Compound  Symmetry  System  Theory  Remark  Result
Fe3SnGe2  P-6m2  antiferromagnetic order between adjacent (0001) planes  GGA-PBE  -  net magnetic moment 0.00 μB per atom
Zr2PbBaO6  Pmm2  -2% equibiaxial strain in (001)  GGA-PBEsol  -  lattice constant a 4.082 Å; lattice constant b 8.158 Å; lattice constant c 4.288 Å; density 7.246 g/cm³; mean distance to the nearest neighbour 2.153 Å; shortest distance from Ba to its first shell of neighbours 2.793 Å
V6Pt7Ga16  Fm-3m  -  GGA-PBE  -  volume 16.3 Å³ per atom
NiMg2  I4/mcm  -  MACE-MPA-0 (machine-learned potential)  without LO-TO splitting  highest zone-center phonon frequency 265 cm⁻¹